Simulation summary

Formula & Symmetry & System & Functional & Remark & Result \\
\hline
Aurivillius-phase SrBi2Ta2O9 & Cmc21 & La on Bi's site & r2SCAN with HSE06 band edges & less sure for a partly filled d or f shell; the carriers may be the host's own; a charge may not be stable; the host's gap is unsure & (+4/+2) level relative to the valence band maximum 0.88 eV; (+4/+2) level's depth below the conduction band minimum 2.88 eV; (+2/0) level relative to the valence band maximum 0.90 eV; (+2/0) level's depth below the conduction band minimum 2.87 eV \\
2H-WSe2 & P63/mmc & N on Se's site next to Re on W's site, 2H polytype, at the measured lattice, charge 0, atom: N with 2 W at 2.02 Å and 1 Re at 2.03 Å, part of the defect & PBEsol ΔSCF on r2SCAN geometries & such values missed their lab check & N 1s BE shift referenced to the nitrogen-on-selenium defect with charge -1 0.57 eV \\
BH3* → BH2* + H* on Mo(321) precovered with 3.0 (CH3)3CN/nm² & - & slab area 1.67 × 10⁻¹⁴ cm² per cell & harmonic transition-state theory on r2SCAN+rVV10//rev-vdW-DF2 & the same calculation in rev-vdW-DF2 missed its lab check on clean surfaces' barriers; the layer has a lower arrangement that the search missed; counts from the reactant's rearranged layer; the search may have missed a lower arrangement of the layer; any barrier to entering the layer is left out & log10 of the reactive uptake coefficient at 300 °C, excluding site blocking by the layer 0.0 \\
c-indium(III) oxide & - & Si-O pair (Si(In)–O(i)), C1-symmetric defect with net charge -1 & HSE06 at r2SCAN's lattice & further local modes may be missing & average Si–O bond length over 4 bonds to the defect Si 1.640 Å \\
amorphous InGaZnO_x (In/Ga/Zn molar ratio 1/2/1) & - & random atom, pristine structure & r2SCAN ΔSCF & not checked against measurements; a learned potential made the glass & chemical shift of the O 1s binding energy with respect to its average in the defect-free film, averaged over the 7 O atoms bound to 2 In and 1 Ga -0.37 eV; mean O 1s binding energy of the 6 sites bound to 2 In, 1 Ga and 1 Zn minus that of all O atoms in the defect-free film -0.17 eV; chemical shift of the O 1s binding energy with respect to its average in the defect-free film, averaged over the 14 O atoms bound to 1 In and 2 Ga 0.04 eV; mean O 1s binding energy of the 4 sites bound to 1 In, 2 Ga and 1 Zn minus that of all O atoms in the defect-free film 0.35 eV; mean O 1s binding energy of the 8 sites bound to 1 In, 1 Ga and 1 Zn minus that of all O atoms in the defect-free film -0.22 eV; mean O 1s binding energy of the 4 sites bound to 1 In, 1 Ga and 2 Zn minus that of all O atoms in the defect-free film -0.04 eV \\
bilayer of GaSe-type GaInS2 (S-In-Ga-S from the bottom) on SnSe2 in AbC BaaB stacking & - & stacking sequence read from the bottom up, capital letters denote anions, lattice-matched by strain & LDA & not checked against measurements & VBM energy with the top-side vacuum level set to zero -5.686 eV; CBM vs. vacuum (top surface) -5.137 eV \\
4H-silicon carbide & P63mc & pair made of a Mg dopant on a Si site and a vanadium dopant on a Si site, 4H polytype, charge -1, Cs symmetry, local vibrational mode: the 4th highest of 5, mostly of atoms other than the defect's Mg, in a phonon gap & r²SCAN & the structure may be metastable in r2SCAN & kinetic energy distribution (KED) fraction for one carbon atom 2.10 Å from the defect's magnesium 0.54; fractional contribution of the defect's magnesium atom to the kinetic energy of the mode 0.05; mode KE fraction on one nearby C 0.02 \\
bare (001)-oriented monoclinic HfO2 surface & - & ordered monolayer of the sulfonic acid C6H6O3S (R-SO3H → RSO3* + H*, R = phenyl, H* on a surface anion), coverage 3.79 molecules nm⁻², 2 per surface cell & rev-vdW-DF2 & this kind of calculation missed its lab check; such changes were mostly too negative; the surface may rebuild to a lower form & Φ_coated − Φ_uncoated (step in E_vac at zero band bending) -1.85 eV \\